First-principles data

Within PBEsol on HSE06 geometries, interstitial F next to interstitial H in monoclinic HfO2 (space group P21/c) (charge +1, spin 1/2, about C1 symmetry, nucleus: H with 1 O at 0.97 Å and 1 Hf at 2.41 Å, part of the defect, 4.39 Å from the atom with the most spin) is found to have an A_iso(¹H) of 0.29 MHz, a ¹H dipolar hyperfine coupling T (A∥ = a_iso + 2T) of 0.78 MHz and a site spin magnetisation (Voronoi-cell integration) of 0.000 electrons.
An O atom (neighbours Ga at 1.83 Å (which has 4 O), Zn at 1.99 Å (4 O), Zn at 2.08 Å (5 O), Ga at 2.21 Å (5 O)) in non-crystalline In–Ga–Zn oxide with [In]:[Ga]:[Zn] = 1:3:6 (melt-quench model no. 2, without defects) was studied in HSE06 ΔSCF on r2SCAN geometries (remark: not checked against measurements; a learned potential made the glass), where its XPS chemical shift ΔEb of the O 1s level relative to its mean in the defect-free film equals 0.10 eV.